trigonal ZnCdMg2S4 [#156] by PW91 (remark: doubtful: it includes the strain energy of another functional's geometry) -> formation energy -1.1 eV/atom
tetragonal Hf2SeSCl4 [#123] by DFT-LDA (remark: doubtful: it includes the strain energy of another functional's geometry) -> formation energy -1.5 eV/atom
trigonal Hg2Cd4S3Se3 [#164] by MACE-MPA-0 (machine-learned potential) -> formation energy -0.3 eV/atom
cubic AgCu3I4 [#215] by PET-OMAD-S+D3(BJ) (machine-learned potential) -> formation energy -0.3 eV/atom
monoclinic TiZr2N3 [#10] by PET-OMAD-S (machine-learned potential) -> formation energy -1.9 eV/atom
trigonal ordered Cd0.5Zn0.5Se [#156] by PBE+D4 -> formation energy -0.6 eV/atom
Cr3SiO8 [Pmmm] by GGA-PBE -> formation energy -2.0 eV/atom
Ge5Si2C3 [Cm] by GGA-PBEsol -> formation energy 0.5 eV/atom